{"compound": "an antiparallel bilayer of ZrSe2 on GaSe in AbbA CbA stacking", "system": "sites lettered from the bottom, anions in capitals, strained to a common lattice", "method": "HSE06-D3(BJ) on r2SCAN+rVV10 geometries", "remark": "not checked against measurements; sensitive to the layer spacing, which this method didn't relax", "ΔE_stack w.r.t. AbbA BaC [meV per unit cell]": -29.10}
{"compound": "AbbA CbA structure of the antiparallel (AP) bilayer with CdBr2 above InSe", "system": "sites lettered from the bottom, anions in capitals, strained to a common lattice", "method": "HSE06-D3(BJ) on r2SCAN+rVV10 geometries", "remark": "not checked against measurements; sensitive to the layer spacing, which this method didn't relax", "ΔE_stack w.r.t. AbbA BaC [meV per unit cell]": -3.85}